r2SCAN meta-GGA predicts that SrAg2SiS4 in I222 has a magnetization M of 0.00 Bohr magnetons per atom.

HSE06 hybrid DFT predicts that dysprosium arsenate in I4_1/amd (remark: 4f moments left out) has a magnetization M of 0.00 Bohr magnetons per atom.